Calculations on an O atom (bonded to 1 In and 2 Ga at 1.80 to 2.22 Å) in amorphous InGaO_x (In/Ga = 1/2) (quenched, defect-free, sample ID 8) with r2SCAN with semicore states (remark: such values missed their lab check; a learned potential made the glass) yield a ¹⁷O quadrupole coupling C_Q (eQV_zz/h) of 4.31 MHz.
Calculations on an O atom (bonded to 2 In and 1 Zn; 3.11 Å from the defect) at an O vacancy with two H 2.1 and 4.1 Å away (charge +2; as one H on metal and a hydroxyl; the missing O was bonded to 1 In and 2 Ga; the metals nearest to the vacant site are Ga at 2.4 Å, In at 2.5 Å, Ga at 2.6 Å, In at 3.2 Å and In at 3.3 Å) in amorphous In-Ga-Zn oxide (In:Ga:Zn = 3:2:1) with LAK on r2SCAN geometries (remark: such values missed their lab check; a learned potential made the glass) yield a ¹⁷O quadrupole coupling C_Q (eQV_zz/h) of 4.79 MHz.
Calculations on an O atom (bonded to 3 In and 1 Ga; 3.68 Å from the defect) at an O vacancy holding one H (charge -1; as H on metal; the missing O was bonded to 2 In and 2 Zn; nearest metals Zn at 1.7 Å, In at 1.9 Å, Zn at 2.2 Å, In at 2.4 Å and Zn at 3.3 Å) in amorphous In-Ga-Zn oxide (In:Ga:Zn = 3:1:1) with r2SCAN (remark: such values missed their lab check; a learned potential made the glass; it may ionize in a larger cell; metals trap two of the electrons, and in HSE06 such forms are almost never as stable as charge +1) yield a ¹⁷O quadrupole coupling C_Q (eQV_zz/h) of -3.69 MHz and an EFG asymmetry parameter η of 0.70.
Calculations on an O atom (bonded to 1 Ga and 3 Zn; 2.85 Å from the defect) at an O vacancy holding one H (charge +1; as H on metal; the missing O was bonded to 1 Ga and 3 Zn; nearest metals Ga at 1.7 Å, Zn at 2.0 Å, Zn at 2.3 Å, Zn at 2.4 Å and Zn at 3.4 Å) in amorphous GaZnO_x (Ga/Zn = 1/5) with r2SCAN (remark: such values missed their lab check; a learned potential made the glass) yield a ¹⁷O quadrupole coupling C_Q (eQV_zz/h) of 3.19 MHz and an EFG asymmetry parameter η of 0.17.
Calculations on an O atom (bonded to 2 Ga and 1 Zn; 2.55 Å from the defect) at interstitial H (charge +1; as a hydroxyl; nearest metals Zn at 2.3 Å, Zn at 2.4 Å, Zn at 2.4 Å, Zn at 2.6 Å and Ga at 3.6 Å) in amorphous GaZnO_x (Ga/Zn = 1/1) with HSE06 on r2SCAN geometries (remark: such values missed their lab check; a learned potential made the glass) yield a ¹⁷O quadrupole coupling C_Q (eQV_zz/h) of 5.42 MHz.
Calculations on an O atom (neighbours Ga at 1.81 Å (which has 3 O), Zn at 1.89 Å (4 O), Ga at 2.00 Å (5 O); 2.78 Å from the defect) at an O vacancy holding one H (charge +1; as H on metal; the missing O was bonded to 3 Ga; nearest metals Ga at 1.6 Å, Ga at 2.0 Å, Ga at 3.0 Å, Ga at 3.1 Å and Zn at 3.3 Å) in amorphous Ga-Zn oxide (Ga:Zn = 5:1) with LAK on r2SCAN geometries (remark: such values missed their lab check; a learned potential made the glass; includes a lasting rearrangement of the glass) yield a ¹⁷O quadrupole coupling C_Q (eQV_zz/h) of 3.30 MHz and an EFG asymmetry parameter η of 0.68.
Calculations on an O atom (bonded to 2 Ga and 2 Zn; to 1 Ga and 2 Zn without the defect; 3.23 Å from the defect) at an O vacancy (charge 0; the missing O was bonded to 1 Ga and 2 Zn; nearest metals Zn at 1.3 Å, Ga at 1.6 Å, Ga at 2.8 Å, Zn at 2.9 Å and Zn at 3.4 Å) in amorphous 1:3:6 indium-gallium-zinc oxide with HSE06 on r2SCAN geometries (remark: such values missed their lab check; a learned potential made the glass) yield a ¹⁷O quadrupole coupling C_Q (eQV_zz/h) of 2.73 MHz.
With LAK on r2SCAN geometries, we obtain for an O atom (bonded to 2 In and 1 Ga at 1.80 to 2.23 Å) in amorphous InGaO_x (In/Ga = 2/1) (quenched, defect-free, sample ID 4) (remark: such values missed their lab check; a learned potential made the glass) a ¹⁷O quadrupole coupling C_Q (eQV_zz/h) of -4.74 MHz.